Computed values

With DFT (PBE), we obtain for Fe$_2$CoNi in Cm (at 10 GPa) a density of states N(E) averaged over approximately E$_F$ ± 0.2 eV of 0.916 states/eV per atom, a Fermi velocity averaged over the Fermi surface of 2.608 10⁵ m/s, a spin polarisation in the vicinity of the Fermi level of -52.05 % and a maximum site-projected spin moment of 2.512 μB.
Calculations on an isolated sheet of WSSe with DFT (PBEsol) (remark: doubtful) yield a valence band maximum below the vacuum level of 5.32 eV.